Calculated properties

half-Heusler LiMgSb was studied in r²SCAN, where its hole effective mass in the heaviest direction equals 0.41 mₑ, its energy separation to the next band at the valence band maximum equals 0.50 eV, its minimum interband spacing to the next-higher band over near-edge electron states equals 1.14 eV, its smallest separation ΔE_min to the next band for near-edge hole states equals 0.00 eV, its splitting between the spin-up and spin-down conduction band minima equals 0.00 eV and its absolute VBM offset between spin channels equals 0.00 eV.